DFT results

formula & space group & case & theory & remark & ρ(300 K) [μΩ·cm] & observed \\
\hline
AlCu3 & Pm-3n, no. 223 & - & DFT-PBEsol & - & 12.4 & - \\
CsCl-type AgLi & - & - & DFT-r2SCAN & - & 7.6 & - \\
ZrTaSi2 & P4/mmm & - & DFT-PBEsol & - & 45.0 & - \\
Ti2CuRu & P4/mmm, no. 123 & with the lattice vectors of RuCuAl2 & DFT-PBEsol & - & 35.2 & - \\
HfWC & P3m1 & - & DFT-r2SCAN & doubtful & 90.0 & - \\
B1 scandium phosphide & - & at 8 GPa & DFT-r2SCAN & - & 10.9 & - \\
CuIr & P4/mmm, no. 123 & - & DFT-r2SCAN & - & 16.1 & - \\
PdNiSi4 & P4/mmm & on the lattice of CoNiSi4 & DFT-PBEsol & - & 19.9 & - \\
hcp zinc & - & - & DFT-r2SCAN & - & 6.1 & resistivity 5.8 μΩ cm (hcp, 293 K) \\
Al2TaTi & P4/mmm, no. 123 & - & DFT-PBEsol & - & 16.1 & - \\
Pd (palladium) & Fm-3m, no. 225 & - & DFT-PBEsol & - & 8.3 & resistivity 10.2 μΩ cm (fcc, 298 K) \\
AlB2-type HfB2 & P6/mmm & -2.4% uniaxial strain along [0001] & DFT-PBEsol & - & 4.6 & unstrained HfB2 (P6/mmm): resistivity 10.6 μΩ cm (298 K, probably sintered sample) \\
osbornite (titanium nitride) & - & +2.4% [111] uniaxial strain & DFT-r2SCAN & - & 18.2 & unstrained TiN (rock-salt, Fm-3m): resistivity 25 μΩ cm \\
CsCl-type RuZr & - & - & DFT-r2SCAN & - & 6.2 & - \\
Sn2CuNi & P-3m1, no. 164 & - & DFT-PBEsol & - & 6.5 & - \\
AgTi2 & I4/mmm, no. 139 & - & DFT-r2SCAN & - & 22.4 & - \\